DFT results

We ran DFT-r2SCAN on Nb5Ir [Cmmm, #65] and found that its ω_p is 5.88 eV, its v_F,rms is 5.68 ×10⁵ m/s, its resistivity–mean free path product (ρλ) is 8.71 ×10⁻¹⁶ Ω m², its min. plasma freq. is 5.59 eV, its maximum plasma energy ħω_p is 6.35 eV and its ρλ product along the best axis is 7.68 ×10⁻¹⁶ Ω m².
When LaMgAg4In2 [R-3m, #166] is calculated with DFT-r2SCAN, the ω_p is 5.04 eV, the v_F,rms is 6.66 ×10⁵ m/s, the resistivity–mean free path product (ρλ) is 14.0 ×10⁻¹⁶ Ω m², the min. plasma freq. is 4.42 eV, the maximum plasma energy ħω_p is 5.33 eV and the ρλ product along the best axis is 13.2 ×10⁻¹⁶ Ω m².